First-principles data

[PET-OMat-S (machine-learned potential)] Ni5Ag3In4 (P3m1): volume per atom = 15.9 Å^3/atom